First-principles data

formula  symmetry  case  method  remark  result  expt.
ZnTe  F-43m  P on Te's site  r2SCAN+rVV10 with HSE06 band edges  -  transition level above valence band (0/-1) 0.07 eV; transition level below conduction band (0/-1) 2.24 eV  ZnTe (F-43m): defect level above the valence band = 63.5 meV (for P, acceptor), defect level above the valence band = 63 meV (for P, acceptor, anion site)
NaZnPO4  P21/c  Zn vacancy  r2SCAN with HSE06 band edges  -  transition level above valence band (-1/-2) 2.64 eV; transition level below conduction band (-1/-2) 3.23 eV  -
hexagonal BN  -  Al_B–C_B  PBE0  -  transition level above valence band (+1/0) 4.26 eV; transition level above valence band (0/-1) 5.15 eV  -
orthorhombic Zn2BeO3  Imm2  Tb_Zn  DFT-HSE06  4f levels left out  transition level above valence band (+1/0) 3.52 eV; transition level below conduction band (+1/0) 0.06 eV  -
brannerite-type ZnV2O6  C2/m  F on O's site, site 4i at 0.35 0 0.89  r2SCAN with HSE06 band edges  -  transition level above valence band (+1/0) 2.37 eV; transition level below conduction band (+1/0) 1.45 eV  -
InGaZnO4  P2/m  N on O's site next to a vacancy of Zn, an ordered alloy  DFT-HSE06  N_O–v_Zn(+3) can rearrange into a lower defect; the host may rearrange around N_O–v_Zn(+3); N_O–v_Zn(+2) can rearrange into a lower defect; the host may rearrange around N_O–v_Zn(+2); N_O–v_Zn can rearrange into a lower defect  transition level above valence band (+3/+2) 1.61 eV; transition level below conduction band (+3/+2) 1.37 eV  -
β-Si3N4  -  C_Si–O_i  DFT-HSE06  C_Si–O_i(0) can rearrange into a lower defect; C_Si–O_i can rearrange into a lower defect  transition level above valence band (0/-2) 2.67 eV; transition level below conduction band (0/-2) 3.10 eV  -
orthorhombic ordered Ga0.2Al0.8P  Imm2  H_i  DD-RSH-CAM  -  transition level above valence band (+1/-1) 1.44 eV; transition level below conduction band (+1/-1) 1.01 eV  -